Calculated properties

Formula; Space group; Case; Method; Remark; Result; observed
L12 Al₃Ti; -; Al-site Hg, 1 in 24; DFT (r2SCAN); -; "a-axis length 3.969 Å; doped-site bond distance d_avg, averaged over the 12 nearest neighbours 2.848 Å; per-atom volume change ΔV/V0 0.979 %"; -
hexagonal InNi₃; -; Ni-site Sn, 1 in 18; DFT (r2SCAN); -; "a-axis length 5.351 Å; c lattice constant 4.252 Å; doped-site bond distance d_avg, averaged over the 12 nearest neighbours 2.700 Å; per-atom volume change ΔV/V0 3.289 %"; -
Se₃Ti; P2₁/m, No. 11; Se-site P (site 3 of 3), 1 in 24; r2SCAN+D3(BJ); -; "a-axis length 5.293 Å; b-axis length 3.519 Å; c lattice constant 9.256 Å; doped-site bond distance d_avg, averaged over the 4 nearest neighbours 2.659 Å; per-atom volume change ΔV/V0 -0.914 %"; -
Cd3SSeTe; Cc; -; DFT (r2SCAN); -; "a-axis length 13.10 Å; b-axis length 7.589 Å; c lattice constant 8.355 Å"; -
Bi₂InO₆Sc; R3, No. 146; Sc-site Cd, 25% Cd; DFT (r2SCAN); -; "a-axis length 5.813 Å; c lattice constant 14.55 Å; doped-site bond distance d_avg, averaged over the 6 nearest neighbours 2.311 Å; per-atom volume change ΔV/V0 0.385 %"; -
LaCu3S3; R-3; Y substituting for La, 1 in 4; hybrid DFT (HSE06); -; "a-axis length 6.812 Å; c lattice constant 19.71 Å; doped-site bond distance d_avg, averaged over the 6 nearest neighbours 2.775 Å; per-atom volume change ΔV/V0 -1.704 %"; -
MgScPd6; P4/mmm; -; DFT (r2SCAN); -; "a-axis length 3.960 Å; c lattice constant 7.885 Å"; -
Ag₂GeHgSe₂Te₂; C2, No. 5; Hg-site Cu, 1 in 4; DFT (r2SCAN); -; "a-axis length 13.80 Å; b-axis length 6.041 Å; c lattice constant 6.034 Å; doped-site bond distance d_avg, averaged over the 4 nearest neighbours 2.548 Å; per-atom volume change ΔV/V0 -2.192 %"; -
MnCo2Ge; Fm-3m; Fe substituting for Ge, 1 in 8; DFT (r2SCAN); -; "a-axis length 5.686 Å; doped-site bond distance d_avg, averaged over the 8 nearest neighbours 2.440 Å; per-atom volume change ΔV/V0 0.015 %"; -
Ag₂Sr₂Y; P4/mbm, No. 127; Ag-site Cd, 1 in 12; DFT (r2SCAN); -; "a-axis length 8.167 Å; c lattice constant 4.760 Å; doped-site bond distance d_avg, averaged over the 9 nearest neighbours 3.340 Å; per-atom volume change ΔV/V0 0.934 %"; -
In5Ga2As7; I-4m2; -; DFT (r2SCAN); -; "a-axis length 4.227 Å; c lattice constant 42.00 Å"; -
Nb3Cu; Pm-3n; -; DFT (r2SCAN); -; "a-axis length 5.101 Å; density 8.563 g/cm^3; average nearest-neighbor distance ⟨dNN⟩ 2.626 Å; average distance between Cu and its 12 nearest neighbours 2.852 Å"; -
MgRh₅Zr₄; P4/mmm, No. 123; -; DFT (r2SCAN); -; "a-axis length 3.259 Å; c lattice constant 16.18 Å; density 8.730 g/cm^3; average nearest-neighbor distance ⟨dNN⟩ 2.798 Å; minimum nearest-neighbour distance 2.752 Å"; -
HoBi2O4Cl; P4/mmm; Ca substituting for Ho, 1 in 4; DFT (PBEsol); -; "a-axis length 3.836 Å; c lattice constant 8.838 Å; doped-site bond distance d_avg, averaged over the 8 nearest neighbours 2.418 Å; per-atom volume change ΔV/V0 -0.254 %"; -
BN; F-43m; -; DFT (r2SCAN); -; a-axis length 3.610 Å; a = 3.615 Å (zinc blende, high-pressure form)
Au5AgSb; P4/mmm; -; DFT (r2SCAN); -; "a-axis length 4.097 Å; c lattice constant 8.216 Å; density 14.62 g/cm^3; average nearest-neighbor distance ⟨dNN⟩ 2.877 Å; average distance between Ag and its 12 nearest neighbours 2.921 Å"; -
GeZr₂; I4/mcm, No. 140; -; DFT (r2SCAN); -; "a-axis length 6.667 Å; c lattice constant 5.405 Å; density 7.051 g/cm^3; average nearest-neighbor distance ⟨dNN⟩ 2.806 Å; average distance between Zr and its 15 nearest neighbours 3.248 Å"; -
In₂MnS₆Zr₂; C2/m, No. 12; In-site Pb, 1 in 6; DFT (r2SCAN); not the ground state; "a-axis length 6.395 Å; b-axis length 11.13 Å; c lattice constant 7.631 Å; doped-site bond distance d_avg, averaged over the 6 nearest neighbours 3.017 Å; per-atom volume change ΔV/V0 -1.650 %"; -
N₂Si; Pa3̄, No. 205; N-site B, 1 in 16; hybrid DFT (HSE06); -; "a-axis length 4.460 Å; average distance from the dopant site to its nearest neighbor 1.423 Å; per-atom volume change ΔV/V0 2.778 %"; -
Bi₂CuO₄; I4/mmm, No. 139; Cu-site In, 1 in 5; DFT (r2SCAN); -; "a-axis length 3.988 Å; c lattice constant 12.36 Å; doped-site bond distance d_avg, averaged over the 4 nearest neighbours 2.078 Å; per-atom volume change ΔV/V0 2.453 %"; -
CoFeMn₄; P2₁/m, No. 11; -; DFT (PBEsol); doubtful; "a-axis length 4.247 Å; b-axis length 4.923 Å; c lattice constant 6.006 Å; density 8.848 g/cm^3; average nearest-neighbor distance ⟨dNN⟩ 2.428 Å; interaxial angle β in the conventional cell 90.58 degrees"; -
Cl₄F₂Rb₂V; C2/m, No. 12; Cl-site S (site 1 of 2), 1 in 16; DFT (r2SCAN); -; "a-axis length 9.188 Å; b-axis length 10.01 Å; c lattice constant 6.734 Å; average distance from the dopant site to its nearest neighbor 2.056 Å; per-atom volume change ΔV/V0 0.107 %"; -
Mg₂O₃Zn; Cmmm, No. 65; Mg-site In (site 1 of 3), 1 in 16; DFT (r2SCAN); -; "a-axis length 4.267 Å; b-axis length 12.83 Å; c lattice constant 4.265 Å; doped-site bond distance d_avg, averaged over the 6 nearest neighbours 2.189 Å; per-atom volume change ΔV/V0 2.958 %"; -
CHf₃N₄Zr₂; I4/mmm, No. 139; -; DFT (r2SCAN); -; "a-axis length 3.234 Å; c lattice constant 22.88 Å"; -